First-principles data

DFT (r2SCAN) gives a (111)-oriented CsCl-type RhGa surface (top layer a half layer of Ga, then Rh) a direction-averaged surface stress (tensile positive) of 1.8 N/m.

r2SCAN with HSE06 band edges predicts that a missing carbon atom in Al₄CO₄ (aluminium tetraoxycarbide) in No. 36 (remark: further charges may be stable) has a number of unpaired electrons (q = +2) of 0.00, a number of unpaired electrons (q = +1) of 1, a number of unpaired electrons (q = 0) of 0.00 and a number of unpaired electrons (q = -1) of 1.

hybrid DFT (HSE06) gives phosphorus at a substitutional site neighboring phosphorus at a substitutional site in diamond cubic elemental silicon in No. 227 an association energy (EF at the VBM, positive = bound) of -0.90 eV, an association energy (EF at midgap, positive = bound) of -0.75 eV, an association energy (EF at the CBM, positive = bound) of 0.30 eV and an association energy (neutral pair from neutral constituents, positive = bound) of 0.30 eV.

DFT (r2SCAN) gives a (112)-oriented Ba₅InGa₂ surface in No. 140 (top layer 2 Ba, then Ba) a WF of 2.1 eV.

r2SCAN with HSE06 band edges predicts that Mg2AsN3 in Cmc21 has a Fermi-level limit for hole doping measured upward from the top of the valence band of 0.73 eV and an n-type Fermi-level limit below the conduction band edge of 0.42 eV.

r2SCAN with HSE06 band edges gives a cadmium-on-selenium antisite in CdBe₂Se₃ in No. 43 (16b site (0.03, 0.42, 0.62)) a (-/2-) double acceptor level above the valence band of 3.29 eV and a (-/2-) double acceptor level below the conduction band of 0.05 eV.

hybrid DFT (HSE06) predicts that a (001)-oriented K₂NaTlO₃ surface in No. 14 (top layer 2 O, then NaTl, from the bulk band edges) has an electron affinity of 2.7 eV.

r2SCAN with HSE06 band edges predicts that Bi on Tb's site in TbBi2O4Br in P4/mmm (in the growth that favours it most) (remark: further charges may be stable) has an energy of formation for net charge +2 with the electron chemical potential at the VBM of -1.14 eV, an energy of formation for net charge +1 with the electron chemical potential at the VBM of -0.62 eV and an energy of formation for net charge 0 with the electron chemical potential at the VBM of -0.02 eV.

DFT (r2SCAN) predicts that a (010)-oriented Sr₂MnZrS₅ surface in No. 36 (top layer a half layer of S, then MnS) has a surface energy of 0.6 J/m^2.

DFT (r2SCAN) predicts that an isolated Y solute atom in MnCu₃ in No. 221 (remark: it replaces Mn; with a chemical potential of -0.18 eV for the replaced atom) has a heat of solution with respect to the pure elemental solute of 0.74 eV.

r2SCAN+U predicts that a (0001)-oriented Fe₂BP₃O₁₂ surface in No. 176 (top layer Fe, then 3 O, from the bulk band edges) has an E_vac − E_VBM of 6.2 eV.

DFT (r2SCAN) gives Sc₃Cu₂Al in No. 123 a volume of 18 Å³ per atom.

DFT (r2SCAN) gives a (112)-oriented Si₂BAs surface in No. 122 (top layer BAs, then Si, from the bulk band edges) an electron affinity of 4.9 eV.

DFT (r2SCAN) gives a (114)-oriented Ba₃Zn₄Ge₄ surface in No. 71 (top layer Ge, then Ge and BaZn) a surface energy of 0.7 J/m^2.

r2SCAN with HSE06 band edges predicts that strontium-site lithium in tetragonal strontium tin oxide has a (0/-) acceptor level above the valence band of 0.99 eV and a (0/-) acceptor level below the conduction band of 2.49 eV.

hybrid DFT (HSE06) gives oxygen-site chlorine in SnTaO₃ in No. 5 (Wyckoff 4c, x = 0.15, y = 0.63, z = 0.34) a (+/0) donor level above the valence band of 0.06 eV and a (+/0) donor level below the conduction band of 0.00 eV.

r2SCAN with HSE06 band edges predicts that a potassium-on-strontium antisite in K₂SrP₄O₁₂ in No. 82 (remark: further charges may be stable) has an E_ZPL (electron capture, initial charge 0) of 5.61 eV, a lattice relaxation energy for electron capture by the 0 charge state of 1.52 eV, a ⟨ħω⟩ (e⁻ capture, initial q = 0) of 84 meV, a lower bound on the electron–phonon coupling strength (Huang–Rhys S) for electron capture at defect charge 0 of 18.1, a classical electron capture barrier ΔEb (initial charge 0) of 2.75 eV and a vertical emission energy for radiative electron capture by the 0 state of 4.09 eV.

DFT (r2SCAN) predicts that a (001)-oriented Pd₅Ge surface in No. 12 (top layer a half layer of Pd, then Pd and Pd) has a direction-averaged surface stress (tensile positive) of 1.6 N/m.

DFT (r2SCAN) predicts that the (001) surface of LuTaO4 in I41/a (ending in 2 O over LuTa) has a surface energy of 1.1 J/m^2.

hybrid DFT (HSE06) predicts that aluminum-site zirconium neighboring aluminum-site silicon in corundum (aluminium oxide) (remark: some electrons of Si_Al–Zr_Al(-4) may be the host's own; shallow levels aren't counted) has a minimum stable charge of -4 e.

r2SCAN with HSE06 band edges predicts that U vacancy in PbUO4 in Pbcm (in the growth that favours it most) has a defect formation energy at mid-gap of 4.17 eV.

r2SCAN with HSE06 band edges predicts that oxygen-site fluorine in Lu₂Mo₃O₁₂ (lutetium molybdate) in No. 60 (position 8d, fractional coordinates 0.24, 0.32, 0.48, growth limit with the lowest E_form for this defect) (remark: further charges may be stable) has an energy of formation for net charge +1 with the electron chemical potential at the VBM of -2.12 eV and an energy of formation for net charge 0 with the electron chemical potential at the VBM of 1.95 eV.

r2SCAN+rVV10 predicts that a (11-1)-oriented CdSnSbP surface in No. 9 (top layer a half layer of Sb, then Cd and, on the other side, top layer a half layer of Sb, then Sn, Sb and Sn) has a γ_avg of 0.71 J/m^2 and a mean tensile surface stress τ (in-plane average) of 0.6 N/m.

r2SCAN+U+rVV10 predicts that CoMnO₄ in No. 26 has a net magnetic moment of the monolayer of 4 μB per formula unit, a layer thickness between outermost atomic planes of 1.90 Å, a single-layer strain on separation from the parent crystal of -0.2 %, a center-to-center distance between adjacent layers in the bulk of 4.38 Å and a minimum interlayer atom–atom distance of 2.98 Å.